Computed values

With BEEF-vdW, on RPBE's structures, we obtain for a (301) slab of tetragonal Ni$_{5}$Cu$_{4}$ in #139 a COOH adsorption energy (BEEF-vdW) of -0.84 eV, a ΔΔE_ads(COOH − HCOO) calculated with BEEF-vdW of 0.46 eV and a HCOO adsorption energy (BEEF-vdW) of -1.30 eV.